With r2SCAN meta-GGA, we obtain for ZnSe (F-43m) at a substitutional Cl doping level of 3.4×10²⁰ cm⁻³ (Se-site dopant fraction x = 1.56%) (periodic array of neutral dopants, at the undoped r2SCAN lattice) (remark: the same calculation in HSE06 missed its lab check) a change from spin-orbit coupling in the optical effective mass (undoped host with as many electrons in rigid bands) of 0.0 %. With r2SCAN meta-GGA, we obtain for substitutionally I-doped w-CdS (P6₃mc), I_S at 2.78% site fraction of the S sublattice, 5.5×10²⁰ cm⁻³ (periodic array of neutral dopants, at the undoped r2SCAN+rVV10 lattice) (remark: the same calculation in HSE06 missed its lab check) a change from spin-orbit coupling in the optical effective mass (undoped host with as many electrons in rigid bands) of 0.0 %.